formula  case  theory  remark  result
amorphous Si₃N₄ surface with 4.3 NH₂ nm⁻² and 4.3 NH nm⁻²  reaction N-H* + MoCl5 → N-MoCl4* + HCl at a full inhibitor layer of hexafluoroacetylacetone (enol) (bound by Hhfac + NH2* → C5HO2F6* + NH3; 1.7 per nm²), supercell area of 1.16 nm²  r2SCAN+rVV10  not checked against measurements; its edge-sharing tetrahedra may be unusually reactive; one patch of a glass that a learned potential made; the slab has a lower form  transition-state energy (relative to the separated reactants) 0.65 eV; activation barrier (from the adsorbed state) 1.31 eV; shift of the transition-state energy by the inhibitor (inhibited less uninhibited surface, each at its best site) 1.65 eV; reaction energy (from the separated reactants to the adsorbed products) 0.28 eV; reaction energy (from the separated reactants to the separated products) 0.10 eV
a-Al₂O₃ slab with 7.2 surface OH per nm²  reaction O-[C4H11Si]* + MoCl5 → O-MoCl4* + [C4H11Si]Cl at a full inhibitor layer of butylsilane (bound by SiH3(nBu) + H* → SiC4H11* + H2; 2.7 per nm²), supercell area of 1.11 nm²  HSE06-D3(BJ)//r2SCAN+rVV10  not checked against measurements; an unconfirmed saddle; one patch of a glass that a learned potential made; the slab has a lower form  transition-state energy (relative to the separated reactants) -0.69 eV; activation barrier (from the adsorbed state) 0.58 eV